Calculations on CuAg (space group P3̄m1) with r²SCAN+SOC yield a V/N of 14.6 Å3/atom.
Calculations on Hf₂Pt₂GaSb (space group I4̄2d) with PET-OMAD-S (machine-learned potential) yield a second-order elastic constant C44 of 75.26 GPa, an isotropic Poisson ratio (VRH) of 0.308, a longitudinal sound velocity vl (polycrystalline) of 4.252 km/s, a polycrystalline transverse sound velocity of 2.240 km/s and a Debye temperature ΘD from the average sound velocity of 274.4 K.
With LDA (VWN), we obtain for laitakarite (Bi4Se3) (space group R-3m) (+3% biaxial strain in the (0001) plane) a theoretical energy gap of 0.00 eV.
With r2SCAN meta-GGA, we obtain for Cr2S3 (space group R-3c) a maximum local spin moment of 2.924 Bohr magnetons. As measured, Cr2S3 (hexagonal) has an ordered moment of 2.1 μB (for Cr, neutron diffraction).
With r2SCAN meta-GGA, we obtain for MgHgBeS₃ (space group Imm2) a formation enthalpy of -0.96 eV atom⁻¹.
With r2SCAN meta-GGA, we obtain for MgZn₄HgO₆ (space group C2) a formation enthalpy of -1.49 eV atom⁻¹.
Calculations on ordered Mg₀.₂₅Cd₀.₅Hg₀.₂₅Te (space group Pm) with PET-OMat-S (machine-learned potential) yield a V/N of 36.0 Å3/atom.
With mBJ, we obtain for MnGe₂I₆ (space group C2/m) (lattice parameters set to MgGe₂I₆ values) a maximum local spin moment of 4.345 Bohr magnetons.
With r²SCAN+D3(BJ)-ATM, we obtain for RbHS (space group P2₁/m) (-1.5% isotropic strain within the (010) plane) an energy relative to the unstrained structure of 0.850 meV atom⁻¹ and an average of the two in-plane principal stresses (tension taken as positive) of -0.369 GPa.
With DFT (PBEsol), we obtain for Sn₃Ge₂C (space group I4̄m2) (uniaxial strain ∥ [001]: -1%) an electronic DOS in a window of about ±0.2 eV centered on the Fermi energy of 0.163 states/eV per atom, an energy relative to the unstrained structure of 0.510 meV atom⁻¹ and a stress along the uniaxial loading direction (positive for tension) of -0.673 GPa.
Calculations on Ti₄Mn (space group I4/m) with SevenNet-l3i5 (machine-learned potential) yield a formation enthalpy of -0.16 eV atom⁻¹.
Calculations on Pd2CuIn (space group I4/mmm) with r²SCAN+rVV10 yield a formation enthalpy of -0.46 eV atom⁻¹.